With GGA-PBE, we obtain for S substituting for P (site 4 of 4) in Ga3P2Sb [P3m1] (1 in 12) a lattice constant a of 4.073 Å, a unit-cell parameter c of 19.99 Å, a mean dopant-site bond length (CN = 4) of 2.547 Å and a volumetric strain based on volume per atom of 0.736 %.
With r²SCAN+rVV10, we obtain for monoclinic NbWHf₂O₈ [Pm, no. 6] (remark: doubtful: it includes the strain energy of another functional's geometry) a heat of formation of -3.06 eV/atom.